orthorhombic dicobalt nitride (Co2N) (space group Pnnm), +1.6% biaxial strain in the (001) plane / PET-OMAD-S (machine-learned potential) / strain energy 5.352 meV atom⁻¹ / ⟨σ∥⟩ (tension positive) 5.992 GPa